A Va_{Pt}[0] center (next to 1 Au and 11 Pt) in Pt8Au in I4/mmm, #139 (27-atom simulation cell, Pt-rich chemical potentials) was studied in r2SCAN+SOC (remark: doubtful: it includes the strain energy of another functional's geometry), where its energy of formation equals 0.8 eV.
A Ga_{Si} center in Pd4Si in Fdd2, #43 (1 out of 6) was studied in MACE-MPA-0 (machine-learned potential) (remark: doubtful: it relaxed to a cell whose proportions differ from the given one's by over 8%), where its substitution energy E_sub equals 0.8 eV.
Within TM, Nb4Ir5 in I4/mmm, #139 (remark: doubtful: it includes the strain energy of another functional's geometry) is found to have an E_f of -0.5 eV atom⁻¹.
ordered Zr0.5Ti0.5Fe in P4/mmm, #123 was studied in PET-OMat-S (machine-learned potential), where its E_f equals -0.3 eV atom⁻¹.
Within DFT (PBEsol), a Va_{F}[0] center (site 1 of 2) in Cs2NaVF6 in R-3m, #166 (40-atom simulation cell) is found to have a net spin magnetization integrated over the cell of 9 μB and a maximum site-projected spin moment of 1.923 μB.
Within MACE-MPA-0 (machine-learned potential), ZrTiNb2Mn8 in P3m1, #156 is found to have a bulk elastic modulus of 174 GPa.
Within hybrid DFT (HSE06), a Li_{i}[0] center in ordered ZnSe0.5Te0.5 in Cm, #8 (36-atom supercell, referenced to the pure elements) (remark: doubtful: it includes the strain energy of another functional's geometry) is found to have an energy of formation of 0.9 eV.
Within DFT (LDA), the (001) surface plane of RbTiSe2 in C2/c, #15 (11.0-Å-thick slab) (remark: doubtful: it includes the strain energy of another functional's geometry) is found to have a surface formation energy of 0.7 J/m2.
An As_{S} center (5-fold site) in Y2S3 in Pnma, #62 (x_As = 8.33%) was studied in DFT (LDA), where its computed occupied-unoccupied gap equals 0.000 eV.
Within DFT (PBEsol), Mg5Sb in Cmmm, #65 is found to have a lowest Γ-point phonon frequency excluding acoustic modes (imaginary reported as negative) of 81.86 cm^-1.
Within HSE12s+SOC, the (110) surface of Ca2LaY in P4mm (10.5 Å film) is found to have a computed band gap of 0.0 eV.
Within DFT (PBEsol), the (010) surface plane of double perovskite La2NiTiO6 (11.1-Å-thick slab) is found to have a net spin moment of 0.2 μB per atom.
Within DFT (r2SCAN), the (11-20) surface plane of Zr4RuAlC2 in P-6m2, #187 (6.5-Å-thick slab) is found to have a mean nearest-neighbour distance of 2.274 Å, a film thickness t from the outermost nuclear positions of 4.938 Å and a separation of the closest pair of atoms of 2.135 Å.
A Te_{Mo} center in wolframite-type MgMoO4 (1 out of 4) was studied in hybrid DFT (HSE06), where its lattice parameter along the a axis equals 4.690 Å, its unit-cell parameter b equals 5.668 Å, its cell parameter along the c axis equals 4.916 Å, its ⟨dNN⟩ (dopant site, 4-fold coordination) equals 1.889 Å and its lattice volume change on a per-atom basis equals 0.357 %.
Within MS-PBEl, the (110) surface of La2PdZn in P21/m (10.6 Å film) is found to have an electron work function of 3.6 eV.
U3ReO12 in Im-3m, #229 was studied in PBEsol+U, where its net spin moment equals 0.1 μB per atom.